| Crystal | Space group | System | Method | Remark | Equilibrium activation energy for diffusion by the Ta vacancy mechanism, relative to its most stable site (Ta-rich limit) [eV] | Activation energy for Ta-vacancy-mediated diffusion at equilibrium under N-rich conditions, referenced to the most stable site [eV] |
|---|---|---|---|---|---|---|
| tantalum nitride | P6̄2m | Pd dissolved, chemical-potential range limited by precipitation of the pure elements or by vacancies forming spontaneously, without other compounds as competing phases | optB86b-vdW on r2SCAN geometries | the same calculation in r2SCAN missed its lab check; may not be converged with the cell's size; this route is in doubt | 6.51 | 3.83 |